Calculated properties

* a free-standing (100) film of 6 cation layers cut from monoclinic (P21/c) Hf0.5Zr0.5O2, Hf and Zr in alternate planes, with 1 HCl taken up on each face per 27 Å² cell: HSE06 on r²SCAN+rVV10 geometries (remark: not checked against measurements) surface energy (mean of both faces, relative to the crystal and free HCl at 0 K) 0.6 J/m², energy relative to the bulk monoclinic (P21/c) phase and free HCl at 0 K 184.9 meV per cation, energy change from the bare film (per HCl taken up, negative if favorable) -1.827 eV
* SiOCH model surface of methylated a-SiO₂ (2.8 Si-CH₃/nm², 1.4 OH/nm²), reaction O-H* + AlHMe2 → O-AlHMe* + CH4 (AlHMe2 = hydridodimethylaluminium), surface cell area 1.45 nm²: ωB97M-V//r²SCAN+rVV10 (remark: not checked against measurements; one patch of a glass that a learned potential made; the slab may have a lower form) reaction energy (from the separated reactants to the adsorbed products) -2.29 eV, reaction energy (from the separated reactants to the separated products) -2.08 eV, desorption energy of the gaseous product 0.21 eV
* carbon (C) (space group Fd3̄m), interstitial Ge diffusion, path: the lowest for long-range travel, charge +2: DFT-HSE06 migration barrier 5.03 eV
* wurtzite GaN (space group P63mc), Ge on N's site, charge 0, spin 1/2, about C1 symmetry, nucleus: Ga with 4 N at 1.92 to 1.95 Å, 5.01 Å from the atom with the most spin: DD-PBE0 on HSE06 geometries (remark: the isotropic part lacks core polarization) isotropic ⁶⁹Ga hyperfine coupling a 20.7 MHz, axial ⁶⁹Ga hyperfine coupling b (A∥ = a + 2b) 3.33 MHz
* gaseous [(NbF5)2]⁺, doublet, cation of: niobium pentafluoride dimer: ωB97X-D3(BJ) Nb-Nb distance 3.453 Å, shortest Nb-F distance 1.786 Å
* unsupported (110) nanosheet comprising 6 cationic layers of t-ZrO₂ (P42/nmc), Miller indices referred to a 3.6 × 3.6 × 5.2 Å cell, 2 H₂O adsorbed per 26 Å² surface cell on each side: r²SCAN+rVV10 (remark: not checked against measurements) mean cation Bader charge in cation layer 1 (counted from the surface, mean of both faces) 2.71 e, mean cation Bader charge in cation layer 2 (counted from the surface, mean of both faces) 2.68 e, mean cation Bader charge in cation layer 3 (counted from the surface, mean of both faces) 2.69 e
* H₂(ads) + Br(ads) → HBr(ads) + H(ads) on Al/Sc-terminated Al₃Sc(111): harmonic transition-state theory on optB88-vdW//rev-vdW-DF2 (remark: the same calculation in rev-vdW-DF2 missed its lab check on barriers) log10 of the forward rate constant in s⁻¹ (200 °C, per site at unit coverages) -1.4, log10 of the forward rate constant in s⁻¹ (300 °C, per site at unit coverages) 1.1, log10 of the forward rate constant in s⁻¹ (400 °C, per site at unit coverages) 2.9, log10 of the backward rate constant in s⁻¹ (300 °C, per site at unit coverages) 12.4
* reaction Rh(C2H4)2(acac)* + H* → Rh(C2H4)2* + Hacac* on Rh(211), Hacac: acetylacetone (enol), acac: acetylacetonate: RPBE//rev-vdW-DF2 (remark: only an estimate, as no saddle converged) activation barrier from the separately adsorbed reactants 1.33 eV